Computed values

Q: What does DFT (LDA) give for CuRbC2 (P42/mmc, #131)?
A: The strong-absorption edge at α = 10 × 10⁴ cm⁻¹ is 2.159 eV, the reflectivity at 589 nm is 23.54 %, the n at 589 nm is 2.847, the extinction coefficient κ (λ = 589 nm) is 0.307, the n at 193 nm is 1.640 and the extinction coefficient κ (λ = 193 nm) is 0.517.